DFT results

Within DFT (LDA), Rb2TeCl6 in Fm-3m is found to have a formation enthalpy of -1.5 eV atom⁻¹. In the lab, it shows a formation enthalpy of -1237 kJ/mol (single crystal, 298 K). P on the C site (site 1 of 3) in a sheet of PbSi3C3Sn (doped with 8.33% phosphorus) was studied in DFT-PBE (remark: doubtful: the k-mesh, or the interpolation on it, may be too coarse), where its workfunction equals 4.3 eV. Within DFT-PBEsol, the (11-20) surface plane of WC-type TaN (5.9 Å thin film) is found to have a workfunction of 4.4 eV. As measured, TaN (phase not stated) has a work function of 4.3 eV (film, approximate, gate metal). Within DFT-PBEsol, a 2D slab of NbSSe in No. 164 (4 monolayers) is found to have a density of states within about 0.2 eV of the Fermi energy of 0.858 states/eV per atom. Within DFT-PBE, TiHfSi2C4 in No. 156 is found to have a formation enthalpy of -0.1 eV atom⁻¹. Zr2Hf2N3 in No. 160 was studied in DFT-PBE, where its volume per atom equals 14 Å³ per atom. Within DFT-r2SCAN, a (111) slab of Ag (thickness ~12 Å, Au replacing the outermost Ag atoms) is found to have a workfunction of 5.0 eV. Within PBE0, ordered ZnS0.75Se0.25 in No. 156 is found to have a calculated max. energy gap near E_F of 3.521 eV and a calculated gap between the highest occupied and lowest unoccupied levels of 3.521 eV. The (11-20) surface plane of GaInNAs in No. 156 (3.7 Å thin film) was studied in DFT-PBE, where its valence band maximum below the vacuum level equals 5.1 eV. Co4C in Pm-3m was studied in optB88-vdW, where its net magnetization equals 1.1 μ_B/atom. ordered Ge0.25Sn0.75O2 in No. 115 was studied in HSE06@PBE, where its calculated band gap equals 3.7 eV. Within DFT-PBE, a neutral Se vacancy in Sc2O2Se in No. 139 (cell size N_atoms = 45) is found to have a calculated max. energy gap near E_F of 1.256 eV and a calculated gap between the highest occupied and lowest unoccupied levels of 0.032 eV. orthorhombic PdSi was studied in LAK, where its density of states within about 0.4 eV of the Fermi energy equals 0.255 states/eV per atom. Within DFT-PBE, Pb substituting for Al in AlGaO3 in P-1 (1 in 6) is found to have a largest on-site spin moment of 0.416 Bohr magnetons. A 2D slab of Ti2CTe2 in No. 139 (1-layer-thick film) was studied in DFT (LDA) (remark: doubtful: it includes the strain energy of another functional's geometry), where its formation enthalpy equals -0.4 eV atom⁻¹. Within DFT-PBEsol, the (11-20) surface plane of ordered Si0.5Ge0.25Sn0.25 in No. 156 (8.1 Å slab, dangling bonds saturated with H) is found to have an E_surf with the bulk solid and H2 molecules as reference states of 0.221 J/m^2.